First-principles data

Compound; Symmetry; Case; Functional; Remark; Result
ZnNiY2; Amm2, #38; H_i; r2SCAN meta-GGA; -; "E_bind (single H interstitial) 0.75 eV; relaxation volume of one H interstitial 3.1 Å3; change in total magnetization of the cell upon insertion of one H atom 0.00 Bohr magnetons"
ordered Hf0.75Zr0.25N; Pm-3m, #221; H_i; r2SCAN meta-GGA; -; "E_bind (single H interstitial) -1.44 eV; relaxation volume of one H interstitial 3.2 Å3; change in total magnetization of the cell upon insertion of one H atom 0.00 Bohr magnetons"
Al8Nb3Ti; P4mm, #99; H_i; r2SCAN meta-GGA; -; "E_bind (single H interstitial) 0.98 eV; relaxation volume of one H interstitial 1.0 Å3; change in total magnetization of the cell upon insertion of one H atom 0.46 Bohr magnetons"
Pb3BiTe4; Pm-3m; interstitial H; r2SCAN meta-GGA; -; "E_bind (single H interstitial) -0.75 eV; relaxation volume of one H interstitial 20.5 Å3"
Ga2RuCo; Fm-3m, #225; H_i; r2SCAN meta-GGA; -; "E_bind (single H interstitial) -0.85 eV; relaxation volume of one H interstitial 3.0 Å3; change in total magnetization of the cell upon insertion of one H atom 0.04 Bohr magnetons"
Co2LuP2; I4/mmm, #139; H_i; r2SCAN meta-GGA; in a cell of 40 atoms; "E_bind (single H interstitial) -1.04 eV; relaxation volume of one H interstitial 3.8 Å3"
CsIr2Al9; P6/mmm; interstitial H; r2SCAN meta-GGA; -; "E_bind (single H interstitial) 0.62 eV; relaxation volume of one H interstitial 3.9 Å3; change in total magnetization of the cell upon insertion of one H atom 0.00 Bohr magnetons"
Lu27In7ZrN35; R3; interstitial H; r2SCAN meta-GGA; -; E_bind (single H interstitial) -1.33 eV
GaRu2Ge; Fm-3m, #225; H_i; r2SCAN meta-GGA; in a cell of 16 atoms; "E_bind (single H interstitial) -0.84 eV; relaxation volume of one H interstitial 4.5 Å3"
BeSiP2; Cmmm; interstitial H; r2SCAN meta-GGA; -; "E_bind (single H interstitial) -1.57 eV; relaxation volume of one H interstitial 4.4 Å3; change in total magnetization of the cell upon insertion of one H atom 0.00 Bohr magnetons"
Mg17YCa; R3m, #160; H_i; r2SCAN meta-GGA; -; "E_bind (single H interstitial) 0.13 eV; relaxation volume of one H interstitial -0.4 Å3; change in total magnetization of the cell upon insertion of one H atom 0.00 Bohr magnetons"
NiZnAs; Pnma; interstitial H; r2SCAN meta-GGA; -; "E_bind (single H interstitial) -0.64 eV; relaxation volume of one H interstitial 5.6 Å3; change in total magnetization of the cell upon insertion of one H atom 0.00 Bohr magnetons"